Task: estimate the r2SCAN+rVV10 result for Y₄NCl₆ in Pbam, no. 55.
Answer: magnetic moment 0.0 μB/atom

Q: What does DFT-r2SCAN give for W₂Co₃Rh₃ intermetallic in P-6m2, no. 187?
A: The resistivity times mean free path along worst axis is 19.3 ×10⁻¹⁶ Ω m².

Q: What does DFT-r2SCAN give for CaAuAl in P-62m?
A: The reflectance (450 nm) is 55 %, the reflectance (550 nm) is 58 %, the reflectance (633 nm) is 50 % and the reflectance (650 nm) is 52 %.

Task: estimate the DFT-r2SCAN result for Cr2AlB6 in P6/mmm.
Answer: mean Bader basin volume (Cr) 8.5 Å³, mean Bader basin volume (Al) 3.7 Å³ and mean Bader basin volume (B) 8.4 Å³